DFT results

At the r2SCAN+rVV10 level, monoclinic C₄H₄O₄Br₂ [#15] shows an electron density of states mass of 4.1 m_e, an effective density of conduction states at 300 K of 2.1e+20 per cm³, a distance to the next conduction band of 0.19 eV, a hole mass of 4.2 m_e, a hole density of states mass of 4.7 m_e and an effective density of valence states at 300 K of 2.6e+20 per cm³.
According to r2SCAN, orthorhombic LiP₅ [#33] has an electron density of states mass of 1.2 m_e, an effective density of conduction states at 300 K of 3.5e+19 per cm³, a distance to the next conduction band of 0.00 eV, a hole mass of 0.73 m_e, a hole density of states mass of 1.8 m_e and an effective density of valence states at 300 K of 6.1e+19 per cm³.
At the r2SCAN+rVV10 level, rhombohedral Tl₂BaSe₂O₆ [#166] shows an electron density of states mass of 1.9 m_e, an effective density of conduction states at 300 K of 6.7e+19 per cm³, a distance to the next conduction band of 0.44 eV, a hole mass of 2.7 m_e, a hole density of states mass of 6.8 m_e and an effective density of valence states at 300 K of 4.4e+20 per cm³.
According to r2SCAN, monoclinic Bi₂CeLi₃Se₆ [#12] has an electron density of states mass of 1.6 m_e, an effective density of conduction states at 300 K of 5e+19 per cm³, a distance to the next conduction band of its spin of 0.08 eV, a distance to the conduction bottom of the other spin of 0.23 eV, a hole density of states mass of 24 m_e and an effective density of valence states at 300 K of 2.9e+21 per cm³.